1. diamond cubic Si (space group Fd-3m), Au on Si's site next to B on Si's site, charge +1, spin 1/2, about C3v symmetry, nucleus: Si with 4 Si at 2.35 to 2.39 Å, 3.61 Å from the atom with the most spin, mean of 3 alike: r2SCAN on HSE06 geometries (remark: sensitive to the k-mesh) Voronoi atomic spin population ρ 0.045 electrons